Simulation summary

Calculations on the etch step (*O)SiF3 + HF(g) + NH3(g) → *OH + NH3(g) + SiF4(g) (HF breaking the last Si-O back bond, with NH3 as the proton's relay; once the site has reacted with 2 HF) on OH-terminated a-SiO2, 4.1 OH/nm² (at a site where one Si atom starts bonded to F at 1.57, F at 1.57, F at 1.57, O at 1.59 Å, 1.45 nm² cell) with ωB97M-V//r²SCAN+rVV10 with a CCSD(T) cluster correction (remark: not checked against measurements; a structure isn't fully relaxed; one patch of a glass that a learned potential made; one site of one small amorphous model; the surface is metastable, as it has a lower form) yield a reaction energy ΔE = E(separated products) − E(separated reactants) of 0.01 eV and a reaction energy from the separated reactants to the adsorbed products, before desorption of -0.90 eV. With RPBE//rev-vdW-DF2, we obtain for the elementary step AlH(dmap)(ads) → AlH(ads) + dmap(ads) on Ni2Al3(10-11) with Al termination (dmap: 1-dimethylamino-2-propoxide) (remark: this method puts whole depositions too far uphill) a surface reaction energy ΔE, each adsorbate in its own cell of -0.08 eV. Calculations on the reaction Rh(EtCp)* + H* → Rh* + EtCpH* on Rh(100) (EtCpH: 1-ethylcyclopentadiene) with optB88-vdW//rev-vdW-DF2 (remark: this method puts whole depositions too far uphill) yield a surface reaction energy ΔE, each adsorbate in its own cell of 0.49 eV. Calculations on the reaction C2H6* → 2 CH3* on Mo/Si-terminated tetragonal MoSi2(110) with RPBE//rev-vdW-DF2 (remark: not checked against measurements) yield a surface reaction energy ΔE, each adsorbate in its own cell of 0.82 eV. Calculations on the elementary step Pt(C2H4)F5* + * → PtF5* + C2H4* on Pt(111) with r²SCAN+rVV10//rev-vdW-DF2 (remark: this method puts whole depositions too far uphill) yield a surface reaction energy ΔE, each adsorbate in its own cell of -0.62 eV. With rev-vdW-DF2//r²SCAN+rVV10, we obtain for the etch step CCl4(g) → CCl (on 3 Ta) + 3 Cl (each on 3 Ta) (CCl4 breaking its C-Cl bond) on bare θ-TaN(0001), ending in Ta (0.89 nm² cell) (remark: not checked against measurements; its electronic state is in doubt; the surface is metastable, as it has a lower form) a ΔE_rxn (separated reactants → product) of -11.12 eV. Calculations on the CH3OH* → CH3* + OH* elementary step on ruthenium (10-15) with 1.2 1,3-cyclohexadiene molecules per square nanometre (1.69 nm² cell, chd: 1,3-cyclohexadiene) with optB88-vdW//rev-vdW-DF2 (remark: not checked against measurements) yield a surface reaction energy ΔE, each adsorbate in its own cell of -1.19 eV. Calculations on the reaction Ir(hfac)(CO)2* → Ir(CF3C(O)CC(CF3)O)(CO)2* + H* on Ir(100) (hfac: hexafluoroacetylacetonate) with r²SCAN+rVV10//rev-vdW-DF2 (remark: this method puts whole depositions too far uphill) yield a surface reaction energy ΔE, each adsorbate in its own cell of -0.55 eV. With RPBE//rev-vdW-DF2, we obtain for the reaction Al(hfac)I* → AlI* + hfac* on Al/Cu-terminated η2-CuAl(001) (axes b < c < a) (hfac: hexafluoroacetylacetonate) (remark: this method puts whole depositions too far uphill) a surface reaction energy ΔE, each adsorbate in its own cell of 0.72 eV. Calculations on the reaction Ti(NMe2)4 → Ti(NMe2)3* + NMe2* (dissociative adsorption) on bare β-Si3N4(0001) (1.50 nm² cell) with r²SCAN+rVV10 (remark: not checked against measurements; other bonds change too) yield a product energy relative to the isolated reactants of -6.92 eV. Calculations on the ligand transfer F* + SiCl4 → Cl* + SiFCl3, which hands Cl to a top Ga atom (originally bonded to 5 F; already with 2 Cl in place of as many F) on GaF3(01-12) slab at its fivefold-coordinated site (2.01 nm² cell) with ωB97M-V//r²SCAN+rVV10 (remark: not checked against measurements; other bonds change too) yield a reaction energy from the separated reactants to the adsorbed products, before desorption of -1.07 eV. With PBE0-D3(BJ) on r²SCAN+rVV10 geometries, we obtain for the reaction Si-C + HCl → Si-Cl + H-C of one molecule with one Si-C bond in Si42C10O64 model of amorphous silicon oxycarbide containing 9 at.% carbon and no hydrogen (at one 1.97 Å bond picked for a low transition state, with the attacked Si bonded to 2 O and 2 C, and the leaving C to 4 Si at angles of 84°, 104° and 129° to the bond) (remark: the same calculation in r2SCAN+rVV10 missed its lab check on reaction energies; the glass is a bond-switching model) a ΔE_rxn (vs. free molecule + empty glass, negative = favourable) of 0.23 eV.